We ran PBE on tetragonal LaTi₂TaO₈ [I-4m2] and found that its lowest zone-center optical phonon frequency (negative if imaginary) is 99.14 cm⁻¹, its one-third of the trace of the high-frequency dielectric tensor is 5.266, its static refractive index n(0) averaged over directions is 2.295 and its linear birefringence (e-ray index minus o-ray index) is 0.214. We ran PET-OMAD-S (machine-learned potential) on tetragonal Ca₂HgH₆ [I4/mmm] and found that its lowest zone-center optical phonon frequency (negative if imaginary) is -396.6 cm⁻¹. When orthorhombic CaZnO₂ [Cmmm] is calculated with LDA, the lowest zone-center optical phonon frequency (negative if imaginary) is 58.80 cm⁻¹. When orthorhombic GaTa [Cmmm] is calculated with PBE, the lowest zone-center optical phonon frequency (negative if imaginary) is 39.44 cm⁻¹. When rhombohedral ordered Sc₀.₅Al₀.₅N [R-3m] is calculated with r²SCAN+D3(BJ)-ATM, the lowest zone-center optical phonon frequency (negative if imaginary) is 224.4 cm⁻¹ and the one-third of the trace of the high-frequency dielectric tensor is 7.127. When monoclinic Al₄PAsSb₂ [Cm] is calculated with r²SCAN, the lowest zone-center optical phonon frequency (negative if imaginary) is 63.30 cm⁻¹. We ran PBEsol on cubic perovskite BTO (+0.75% [110]/[001] shear strain) (remark: doubtful) and found that its lowest zone-center optical phonon frequency (negative if imaginary) is -179.1 cm⁻¹. We ran PET-MAD-S 1.6 (machine-learned potential) on B2 MgPd (uniaxial strain ∥ [001]: +2%) and found that its lowest zone-center optical phonon frequency (negative if imaginary) is 237.5 cm⁻¹. We ran PBE on PbHgTe2 [R-3m] and found that its lowest zone-center optical phonon frequency (negative if imaginary) is 34.97 cm⁻¹. We ran SevenNet-l3i5 (machine-learned potential) on monoclinic GdInGa₂O₆ [Cm] and found that its lowest zone-center optical phonon frequency (negative if imaginary) is 62.83 cm⁻¹. When orthorhombic NbW [Cmmm] (external pressure of 3 GPa) is calculated with PET-OMat-S (machine-learned potential), the lowest zone-center optical phonon frequency (negative if imaginary) is 154.6 cm⁻¹. When rhombohedral BiAsSTe₂ [R3m] is calculated with LDA, the lowest zone-center optical phonon frequency (negative if imaginary) is 46.07 cm⁻¹. When C11b niobium disilicide is calculated with SevenNet-0 (machine-learned potential), the lowest zone-center optical phonon frequency (negative if imaginary) is 177.9 cm⁻¹. As measured, unstrained SiO2 (amorphous) has an electronic permittivity of 2.25. As measured, unstrained SiO2 (amorphous, fused quartz) has a refractive index of 1.46 (visible). When orthorhombic tridymite (silica) [C222₁] (under biaxial strain of -1.2% in the (001) plane) is calculated with PBE, the lowest zone-center optical phonon frequency (negative if imaginary) is 50.83 cm⁻¹, the one-third of the trace of the high-frequency dielectric tensor is 2.216 and the static refractive index n(0) averaged over directions is 1.489. We ran MACE-MPA-0 (machine-learned potential) on Bi2LuAlO6 [P4/mmm] and found that its lowest zone-center optical phonon frequency (negative if imaginary) is -249.3 cm⁻¹. We ran PBE on tetragonal AgAl₃ [P4/mmm] and found that its lowest zone-center optical phonon frequency (negative if imaginary) is 68.82 cm⁻¹. When rhombohedral TiTaC [R3m] is calculated with MACE-MPA-0 (machine-learned potential), the lowest zone-center optical phonon frequency (negative if imaginary) is 164.7 cm⁻¹. When rhombohedral ZnSnCl₆ [R-3] is calculated with MACE-MPA-0 (machine-learned potential), the lowest zone-center optical phonon frequency (negative if imaginary) is 50.74 cm⁻¹. We ran MACE-MPA-0 (machine-learned potential) on trigonal Al₂CS [P3m1] and found that its lowest zone-center optical phonon frequency (negative if imaginary) is 154.4 cm⁻¹. We ran PET-MAD-S 1.6+D3(BJ) (machine-learned potential) on trigonal InGaNAs [P3m1] and found that its lowest zone-center optical phonon frequency (negative if imaginary) is 32.13 cm⁻¹. When WSiC2 [R3m] is calculated with MACE-MPA-0 (machine-learned potential), the lowest zone-center optical phonon frequency (negative if imaginary) is 151.6 cm⁻¹. When trigonal Ga₂AlAs₃ [P3m1] (+2% uniaxial deformation along [11-20], cell otherwise fixed) is calculated with PBEsol, the lowest zone-center optical phonon frequency (negative if imaginary) is 54.08 cm⁻¹. When tetragonal Ba₂ZrTiO₆ [P4/mmm] (under biaxial strain of -0.5% in the (100) plane) is calculated with rigid-ion Morse (force field), the lowest zone-center optical phonon frequency (negative if imaginary) is 105.3 cm⁻¹. We ran GFN1-xTB (tight binding) on monoclinic ZrWSe₄ [Pc] (remark: doubtful: it relaxed to a cell whose proportions differ from the given one's by over 8%) and found that its lowest zone-center optical phonon frequency (negative if imaginary) is 57.24 cm⁻¹. We ran r²SCAN on Mg2Si [Fm-3m] and found that its lowest zone-center optical phonon frequency (negative if imaginary) is 266.5 cm⁻¹. We ran PET-OMat-S (machine-learned potential) on tetragonal PtCu [P4/mmm] (external pressure of 9 GPa) and found that its lowest zone-center optical phonon frequency (negative if imaginary) is 175.9 cm⁻¹. When a nanosheet of niobium disulfide (in the NbSe₂ lattice) is calculated with PBE, the lowest zone-center optical phonon frequency (negative if imaginary) is 157.0 cm⁻¹. We ran PBEsol on orthorhombic NaSi₂N₃ [Cmc2₁] (-2.4% uniaxial deformation along [010], cell otherwise fixed) and found that its lowest zone-center optical phonon frequency (negative if imaginary) is 204.2 cm⁻¹, its one-third of the trace of the high-frequency dielectric tensor is 4.178 and its static refractive index n(0) averaged over directions is 2.044. When orthorhombic TiMo [Cmmm] (+3% uniaxial deformation along [001], cell otherwise fixed) is calculated with LDA, the lowest zone-center optical phonon frequency (negative if imaginary) is 175.0 cm⁻¹. When trigonal ordered Sn₀.₅Ge₀.₂₅Si₀.₂₅ [P3m1] (under biaxial strain of +1.5% in the (0001) plane) is calculated with PBE, the lowest zone-center optical phonon frequency (negative if imaginary) is 39.58 cm⁻¹. When orthorhombic Au₂PbP₂ [Cmcm] is calculated with MACE-MPA-0 (machine-learned potential), the lowest zone-center optical phonon frequency (negative if imaginary) is 12.41 cm⁻¹. We ran r²SCAN on half-Heusler TiPtGe ((111) plane strained biaxially by +1%, remaining dimensions unchanged) and found that its lowest zone-center optical phonon frequency (negative if imaginary) is 188.3 cm⁻¹.